{"formula": "Zn2Ti3O8", "sg": "C2/m", "case": "electrons in the conduction band", "xc": "HSE06 with spin–orbit coupling", "highest power factor over relaxation time (300 K) [×10¹⁰ W/(m K² s)]": 6.1, "highest power factor over relaxation time (600 K) [×10¹⁰ W/(m K² s)]": 17, "highest power factor over relaxation time (900 K) [×10¹⁰ W/(m K² s)]": 30}
{"formula": "chalcopyrite copper thiogallate", "case": "temp. 600 K", "xc": "r2SCAN", "lattice thermal conductivity (a) [W/(m K)]": 4.6, "lattice thermal conductivity (b) [W/(m K)]": 4.6, "lattice thermal conductivity (c) [W/(m K)]": 5.2}